DFT results

α-cristobalite SiO2(101) with 4.9 F atoms per nm², etch step (*O)2SiF2 + Cl(g) → (*O)SiClF2 + *O• (Cl• breaking the Si-O back bond, from the Si side; once the site has reacted with 1 HF), 1.63 nm² cell
functional: rev-vdW-DF2//r2SCAN+rVV10
remark: not checked against measurements; without the halogen atom's spin-orbit coupling
adsorption energy before reaction (negative if bound): -0.22 eV
reaction energy (from the separated reactants to the product): 0.86 eV